Task: estimate the GW (G0W0 from r²SCAN) result for GeSn2S6 [R-3].
Answer: theoretical lowest direct band-gap energy E_dir 2.379 eV

Task: estimate the HSE result for trigonal LaZrNi2Ge2 [P-3m1, No. 164].
Answer: ΔH_f -0.86 eV atom⁻¹

Q: What does MS-B86bl give for AlB2-type TiB2 [P6/mmm, No. 191]?
A: The density of states within about 0.4 eV of the Fermi energy is 0.134 states/eV per atom.

Q: What does r²SCAN give for rhombohedral Sn7S5Se2 [R-3m, No. 166]?
A: The average volume per atom is 25.3 Å³/atom.

Q: What does EAM (force field) give for tetragonal Zr2TiNi [P4/mmm, No. 123] (remark: without LO-TO splitting)?
A: The maximum zone-center phonon frequency (no LO-TO splitting) is 247 cm^-1.

Q: What does GGA-PBEsol give for Ba2ScAlO5 [Imma] (remark: doubtful)?
A: The direction-averaged hole mass m_h (harmonic mean) is 0.878 m_e.

Task: estimate the HSE result for trigonal TiSiC2 [P3m1, No. 156] (external pressure of 3 GPa).
Answer: theoretical lowest direct band-gap energy E_dir 1.705 eV

Task: estimate the SevenNet-0+D3(BJ) (machine-learned potential) result for orthorhombic Cd5Se3Te2 [Imm2, No. 44].
Answer: ΔH_f -0.48 eV atom⁻¹

Q: What does r²SCAN give for rhombohedral Hf3Al2B4 [R32, No. 155] (+0.8% [1-100] uniaxial strain)?
A: The average volume per atom is 12.4 Å³/atom.

Q: What does WC give for tetragonal Cd2GeTe4 [I-4, No. 82]?
A: The lowest zone-centre optic mode frequency (negative when imaginary) is 47.07 cm^-1.

Task: estimate the HSEsol result for hexagonal ZrAu2Al [P63/mmc, No. 194].
Answer: theoretical band-gap energy 0.00 eV

Task: estimate the r²SCAN result for rhombohedral CaPbSSe [R3m, No. 160].
Answer: average electron effective mass 0.26 m_e

Task: estimate the r²SCAN result for rhombohedral BaRh2Cd [R-3m, No. 166].
Answer: average volume per atom 25.5 Å³/atom

Task: estimate the GGA-PBEsol result for tetragonal Hf3Zn2In [P4/mmm, No. 123] (uniaxial strain ∥ [001]: +1%, transverse dimensions constant).
Answer: density of states within about 0.2 eV of the Fermi energy 0.735 states/eV per atom, strain energy per atom 0.833 meV per atom and applied uniaxial stress (σ > 0 for tension) 1.625 GPa

Task: estimate the rVV10 result for triclinic Ti3Se3S2Te [P1, No. 1].
Answer: density of states within about 0.2 eV of the Fermi energy 0.338 states/eV per atom, Voigt–Reuss–Hill shear modulus 21.57 GPa, isotropic Young's modulus in the Voigt–Reuss–Hill (VRH) scheme 53.56 GPa and isotropic Poisson ratio (VRH) 0.242

Q: What does WC give for tetragonal Nb2Pd [I4/mcm, No. 140] (remark: without LO-TO splitting)?
A: The maximum zone-center phonon frequency (no LO-TO splitting) is 308 cm^-1.